- Ge(110) with one H on each top Ge atom, etch step (*Ge)(*GeH)GeH2 + H(g) → (*GeH)GeH3 + *Ge• (H• breaking the Ge-Ge back bond; once the site has reacted with 1 H2), 1.36 nm² surface cell: r²SCAN+rVV10 (remark: not checked against measurements) reaction energy from the separated reactants to the product -1.46 eV
- Ru(0001) with no preadsorbed species, band of the antisymmetric C-H stretch of CH3 bonded to three Ru (4 modes per cell) at the reacting site before the step AlMe2* → AlMe* + Me* (earlier: AlMe3 monomer dissociates at its bond to Me), cell area 1.0 nm²: GGA-PBEsol (remark: not checked against measurements; one Me had left the Al atom beforehand, which the equation doesn't show; other bonds also changed, which the equation doesn't show) integrated IR absorption intensity per cell, polarised along the surface normal 0.1 km/mol
- 4H-CSi (space group P6_3mc), N_{i}-N_{i}, 4H polytype, charge -2, on the C site with 4 Si at 1.88 to 1.90 Å, atom: C with 2 N at 1.44 Å and 2 Si at 1.82 Å, 1.4 Å from the defect: r²SCAN ΔSCF (remark: such values missed their lab check) C 1s binding energy shift with respect to the corresponding site in the pristine bulk 0.45 eV, C 1s XPS chemical shift vs. the mean of all carbon sites in the defect-free crystal 0.43 eV, initial-state component of the carbon 1s XPS chemical shift, referenced to the same crystallographic site in the defect-free host 0.13 eV, final-state contribution to the C 1s core-level shift relative to the same site in the perfect crystal 0.32 eV
- cubic diamond (C), O_{C}-Ge_{C}, charge +1, spin 1/2, about Cs symmetry, nucleus: O with 2 C at 1.47 Å and 1 Ge at 1.77 Å, part of the defect, 2.09 Å from the atom with the most spin: r²SCAN on HSE06 geometries (remark: in a test radical the isotropic part was over 25% off the all-electron value) a_iso(¹⁷O) -210 MHz, uniaxial hyperfine constant b of the oxygen-17 nucleus (A∥ = a + 2b) -11.4 MHz
- zinc-blende GaAs (space group F-43m), Sn on As's site, charge 0, spin 1/2, about C1 symmetry, nucleus: As with 4 Ga at 2.45 to 2.47 Å, 4.05 Å from the atom with the most spin: PBEsol on HSE06 geometries (remark: probably depends on the cell's size; sensitive to the k-mesh; the isotropic part lacks core polarization; in a test radical the isotropic part was over 25% off the all-electron value) ⁷⁵As isotropic hyperfine coupling constant a_iso 11.7 MHz, ⁷⁵As anisotropic hyperfine constant b (A∥ = a + 2b) 16.7 MHz
- corundum (Al2O3), Fe_{i} defect, net magnetization 3 μB (q = +1), 2 μB (q = 0): r²SCAN configuration-coordinate difference ΔQ between the q = +1 and q = 0 equilibrium geometries 1.11 amu^½ Å, maximum atomic displacement between charge states +1 and 0 0.08 Å
- interstitial H near the interface of GeO2 on Ge(001), 5.0 Å into the amorphous GeO2 from interface 1, bonded to 1 O at charge +1, bonded to 1 O at charge -1: HSE (remark: one site in one model; includes a wider rearrangement of the stack; the H stays a proton, with its electrons on the stack's own atoms; not converged with the cell's size; its depth differs with its charge; this method missed its lab check) +1/-1 trap level above the germanium valence band edge 0.41 eV, EC − Et (+1/-1, Ge) 0.26 eV, +1/-1 CTL referenced to the VBM of amorphous GeO2 3.81 eV, (+1/-1) charge transition level below the CBM of amorphous GeO2 1.37 eV
- subsurface F_i in Cu(110), F areal density 1.8 nm⁻², energetically preferred site between 2.15 and 4.3 Å deep: rev-vdW-DF2 (remark: a whole plane shifted sideways, so it may depend on the slab's size; metastable, as a structure with a displaced host atom lies lower) lowest of the three vibrational frequencies of F (host atoms fixed) 182 1/cm, median of the three fluorine vibration frequencies in the rigid-lattice approximation 192 1/cm, ν_max(F) (highest of 3 modes, fixed host) 243 1/cm
- non-crystalline Ga-Zn oxide of metal composition Ga:Zn = 2:1, Ga atom (with a share of the trapped electrons; neighbours O at 1.84, 1.91 and 1.95 Å; nearest metal Ga at 2.52 Å; 1.59 Å from the defect) at an O vacancy (charge 0; the missing O was bonded to 2 Ga and 1 Zn; nearest metals Ga at 1.5 Å, Ga at 1.6 Å, Zn at 2.4 Å, Zn at 3.1 Å and Ga at 3.2 Å): r²SCAN (remark: such values missed their lab check; a learned potential made the glass) ⁷¹Ga QCC (C_Q) 15.6 MHz, ηQ 0.75
- diffusion of the interstitial H along the coincidence interface of B20 CoSi(001) with Ti-terminated TiN(111), 6:15 supercell match, relative rotation 0°, with the strain (1.5% and -2.4%) applied to TiN: r²SCAN (remark: this method missed its lab check; an idealized interface; the host has moments that may be an artifact; not relaxed in its magnetic state; r2SCAN probably overstates its magnetism; the interface was relaxed in a higher electronic state) migration activation energy Ea,m parallel to [100] 0.87 eV, migration activation energy Ea,m parallel to [010] 0.94 eV, migration barrier along the easiest direction, referenced to bulk -0.08 eV, migration barrier in the easiest direction minus the bulk's, plus the segregation energy -1.27 eV
- hexagonal SiC (4H, P6₃mc) containing 7.6×10²⁰ Mg atoms/cm³ in place of 1.56% of the Si atoms, periodically repeated neutral dopants, k site coordinated by 4 C, r2SCAN lattice constants of the pristine host, site symmetry 3m, no SOC: TASK on r²SCAN geometries (remark: not checked against measurements; another form is close in energy, and other methods may prefer it; the valence band edge is ill-defined) energy shift on doping of the lowest component of the split valence band maximum in the minority-spin channel -0.087 eV, share of the valence-band-edge spectral weight in its lowest-energy split component (minority spin) 74 %, minority-spin VB edge shift (doped − undoped), second-lowest split level 0.493 eV, 2nd-lowest Ev sublevel spectral weight (minority spin) 24 %
- Ta diffusion along the coincident-site Ru(0001)/TiN(111) heterointerface (N-terminated TiN), 16:13 supercell match, relative rotation 13.9°, with the strain (0.3% and 0.3%) applied to TiN: GGA-PBEsol (remark: the same calculation in r2SCAN missed its lab check; an idealized interface) migration energy of the Ta–vacancy pair on Ru sites along [2-1-10] 2.82 eV, migration energy of the Ta–vacancy pair on Ru sites along [01-10] 2.82 eV
- gas-phase abstraction pathway from W(CH3)6 + NH2 to W(CH2)(CH3)5 + NH3: transition-state theory with Eckart tunneling on PBE0-D3(BJ)//ωB97X-D3(BJ) (remark: not checked against measurements) common logarithm of the high-pressure limiting rate coefficient in cm³ molecule⁻¹ s⁻¹ at 100 °C -13.6, common logarithm of the high-pressure limiting rate coefficient in cm³ molecule⁻¹ s⁻¹ at 200 °C -13.5, common logarithm of the high-pressure limiting rate coefficient in cm³ molecule⁻¹ s⁻¹ at 300 °C -13.4, common logarithm of the high-pressure limiting rate coefficient in cm³ molecule⁻¹ s⁻¹ at 400 °C -13.3
- zinc-blende GeSi (space group F-43m), H_{i}-V_{Ge}, ordered alloy, total magnetic moment 1 μB for q = 0 and 0 μB for q = -1: HSE (remark: the same atoms are lower as another defect; the spin is unsure) configuration-coordinate difference ΔQ between the q = 0 and q = -1 equilibrium geometries 5.54 amu^½ Å, maximum atomic displacement between charge states 0 and -1 0.50 Å
- gas-phase ligand-exchange pathway from B(CH3)3 + SiH3N(CH3)2 to B(CH3)2(N(CH3)2) + SiH3CH3: ωB97M-V//ωB97X-D3(BJ) (remark: not checked against measurements) activation enthalpy ΔH‡ at 298 K for the singlet pathway from isolated reactants 80.9 kJ mol⁻¹
- pristine (001) facet of m-HfO2, Hf atom (bonded to 4 Cl, and to 2 O of the surface) of intact adsorbed HfCl4, adsorbed at a surface density of 0.95 × 10¹⁴ per cm²: r²SCAN ΔSCF on r²SCAN+rVV10 geometries (remark: its lab check passed, but had no case like this; the surface is metastable, as it has a lower form; partly dissociated, with a bond stretched by over 18%; a bond of the surface opens; less sure for a transition metal in a compound) Hf 4f7/2 relative binding energy (substrate line set to zero) 0.29 eV, Hf 4f7/2 CLS in the initial-state approximation, relative to the substrate peak 0.22 eV, Hf 4f7/2 XPS shift due to final-state effects, measured from the substrate's own peak 0.07 eV
- amorphous In-Zn oxide (In:Zn = 5:1), Zn atom (bonded to 4 O; to 5 O without the defect; 3.16 Å from the defect) at an O vacancy holding one H (charge -1; as H on metal; the missing O was bonded to 4 In; nearest metals In at 2.0 Å, In at 2.2 Å, In at 2.3 Å, In at 2.4 Å and Zn at 3.3 Å): HSE06 on r²SCAN geometries (remark: such values missed their lab check; a learned potential made the glass; it may ionize in a larger cell; metals trap two of the electrons, and in HSE06 such forms are almost never as stable as charge +1) ⁶⁷Zn quadrupolar coupling constant C_Q 42.5 MHz
- Pca2₁ ZrO2 with Ca on 6.25% and W on 6.25% of the cation sites, stress-free, single Zr28Ca2W2O64 special quasirandom structure, lowest-barrier path found without constraints for polarization reversal in 32 formula units: GGA-PBEsol (remark: not checked against measurements) ferroelectric switching barrier 16.1 meV per formula unit
- non-crystalline In–Ga–Zn oxide with [In]:[Ga]:[Zn] = 3:2:1, Zn atom (bonded to 4 O; 2.59 Å from the defect) at interstitial H (charge -1; as a hydroxyl; nearest metals Ga at 2.3 Å, Zn at 2.6 Å, In at 2.7 Å, Ga at 2.7 Å and Ga at 3.0 Å): LAK on r²SCAN geometries (remark: such values missed their lab check; a learned potential made the glass; it may ionize in a larger cell; metals trap two of the electrons, and in HSE06 such forms are almost never as stable as charge +1) ⁶⁷Zn quadrupolar coupling constant C_Q 26.5 MHz
- hexagonal La2O3 (space group P-3m1), Zn on La's site, charge 0, spin 1/2, about Cs symmetry, nucleus: La with 7 O at 2.34 to 2.80 Å, 2.8 Å from the atom with the most spin, mean of 2 alike: HSE (remark: a lower, rearranged state exists; the isotropic part lacks core polarization) isotropic part of the ¹³⁹La hyperfine tensor -10.8 MHz, ¹³⁹La dipolar hyperfine term A_dip (A∥ = A_iso + 2A_dip) -1.03 MHz
- the reaction iPr-amd* → CH3CH(CH3)NCCH3* + CH3CH(CH3)N* on Al-terminated Ni2Al3(10-11), iPr-amd: N,N'-diisopropylacetamidinate: rev-vdW-DF2 (remark: this method missed its lab check) forward activation barrier from the adsorbed reactant 0.56 eV
- gaseous BMe(OiPr), name: isopropoxo(methyl)boron: binary-encounter-Bethe (BEB) theory on G0W0 levels//ωB97X-D3(BJ) (remark: not checked against measurements) electron impact energy at maximum σ_ion 75 eV
- MoO2I2(ads) on NH-precovered Mo(110) with a NH areal density of 10.7 × 10^14 cm⁻², surface cell area 1.12 nm²: rev-vdW-DF2 (remark: the layer rearranges into a higher form than its reference, and a lower one may exist) total net Bader charge summed over the adsorbate atoms -1.30 e, change in work function due to adsorption 1.66 eV, highest adsorbate normal-mode frequency (harmonic approximation) 910 1/cm
- non-crystalline In–Ga–Zn oxide with [In]:[Ga]:[Zn] = 1:1:2, O atom (neighbours In at 2.04 Å (which has 5 O), In at 2.12 Å (6 O), In at 2.23 Å (6 O), Zn at 2.25 Å (5 O); 3.05 Å from the defect) at an O vacancy (charge +2; the missing O was bonded to 2 In, 1 Ga and 1 Zn; nearest metals In at 2.3 Å, Zn at 2.5 Å, Ga at 2.8 Å, In at 2.8 Å and Ga at 3.0 Å): r²SCAN with half a core hole (remark: such values missed their lab check; a learned potential made the glass) O K-edge absorption onset shift relative to the same atom without the defect -0.67 eV, O K-edge XANES centroid shift (same atom, with defect minus without) -0.01 eV
- a-InGaZnO4 with 6.9 surface OH sites per nm², band of the bend of OH bonded to Ga and In (mixed with the bend of OH bonded to two Zn; the 3rd highest in wavenumber of 3 such; 2 modes per cell) at the reacting site before the step O-H* + O-SiH2(NEt2)* → (O)2SiH2* + HNEt2 (earlier: SiH2(NEt2)2 binds at O-H and loses NEt2 as HNEt2), cell area 1.2 nm²: r²SCAN+rVV10 (remark: not checked against measurements; one small patch, and a learned potential made the glass) integrated IR absorption intensity per cell, polarised along the surface normal 27 km/mol
- AlRh (space group Pm-3m), Bi_{Rh} defect: RPBE on r²SCAN geometries (remark: not checked against measurements; may not be converged with the cell's size) dissolution energy of Bi with elemental bulk Bi and Rh as reference states 6.15 eV
- non-crystalline Ga-Zn oxide of metal composition Ga:Zn = 1:1, Ga atom (bonded to 5 O; 3.37 Å from the defect) at an O vacancy (charge 0; the missing O was bonded to 1 Ga and 3 Zn; nearest metals Zn at 1.6 Å, Ga at 1.6 Å, Zn at 1.8 Å, Ga at 3.0 Å and Zn at 3.0 Å): LAK on r²SCAN geometries (remark: such values missed their lab check; a learned potential made the glass) ⁷¹Ga QCC (C_Q) 10.9 MHz
- TS of the gas-phase ligand exchange Ti(CH3)Cl3 + SiH3N(CH3)2 → Ti(N(CH3)2)(CH3)Cl2 + SiH3Cl, on the singlet potential energy surface: ωB97X-D3(BJ) imag. freq. (abs. value) 112 1/cm, Hirshfeld charge of the first reactant fragment -0.06 e
- gas-phase oxidative addition MoHCp(CO)2 + CH3CH2I → MoH(C2H5)CpI(CO)2: ωB97X-D3(BJ) Hirshfeld atomic charge on molybdenum in reactant 1 0.36 e, length of the reacting C–I bond in the second reactant 2.13 Å, MBO(C–I) for the reacting bond in the second reactant 1.03, Hirshfeld charge q(C) at the reaction centre of the second reactant -0.08 e
- hafnon (HfO4Si), migration of the S_{O}–V_{O} pair, path: the lowest for long-range travel, charge +2: GGA-PBEsol (remark: not checked against measurements) migration barrier Em 2.33 eV, migration volume (positive if pressure raises the barrier) 3.9 Å3, strain derivative of the migration barrier for biaxial strain in the (001) plane (tensile positive) -6 meV/%, smallest signed change in migration barrier per unit tensile strain over all orientations, uniaxial stress along [100] -143 meV/%, maximum strain derivative of the migration barrier over orientations, uniaxial stress along [100] (tensile strain positive) 137 meV/%
- α-cristobalite SiO2(101) with a single-silanol density of 4.9 nm⁻², band of the O-H stretch of weakly hydrogen-bonded OH bonded to Si (2 modes per cell) at the reacting site after the step Al-O-H* + HfCl4 → Al-O-HfCl3* + HCl (earlier: AlMe3 monomer binds at O-H and loses Me as CH4, then H2O replaces the grafted group's Me with OH, releasing CH4 (twice)), cell area 1.6 nm²: r²SCAN+rVV10 (remark: such values missed their lab check in r2SCAN+rVV10; the product may have lower forms; rough for a hydrogen-bonded group) Morse-corrected vibrational frequency 3572 1/cm
- a regular Al-O bond near the interface of Al2O3 on In0.5Ga0.5As(110), 1.8 Å into the amorphous Al2O3 from interface 1, the upper (110) face of In0.5Ga0.5As against Al2O3, total charge 0, reaction: Al-O + H2 → Al-H + H-O: r²SCAN (remark: one path at one site in one model; may include a change elsewhere in the stack; not checked against measurements) Ea,fwd 0.81 eV, backward barrier 0.05 eV, energy change of the reaction (products minus reactants) 0.76 eV